| Formula | Symmetry | System | Method | Remark | γ_surf [J/m^2] |
|---|---|---|---|---|---|
| MnP-type tungsten phosphide (010) | - | 9.7 Å film | r2SCAN+SOC | doubtful: it includes the strain energy of another functional's geometry | 2.10 |
| Pt2CuIn4 | R-3m | (11-20) surface, 10.7 Å film | MS0 | doubtful: it includes the strain energy of another functional's geometry | 0.96 |
| Fe6ScGe6 (10-11) | P6/mmm, no. 191 | 3.8 Å film | LDA+SOC | not the ground state; doubtful: it includes the strain energy of another functional's geometry | 1.77 |
| Ti2RhNiSb2 | R3m | (11-20) surface, 4.2 Å film | PBEsol+SOC | - | 1.49 |
| Zr2NbIn | P4/mmm | (110) surface, 12.4 Å film | DFT-PBEsol | - | 1.75 |
| Rb2MgCdF6 | Fm-3m | (110) surface, 6.0 Å film | SevenNet-l3i5 (machine-learned potential) | - | 0.69 |
| ordered Cs0.8K0.2Au (110) | P4/mmm, no. 123 | 11.7 Å film | PET-MAD-S 1.6+D3(BJ) (machine-learned potential) | - | 0.31 |
| Cu2CaGeSe4 (100) | I-42m, no. 121 | 15.2 Å film | DFT (LDA) | doubtful: it includes the strain energy of another functional's geometry | 0.76 |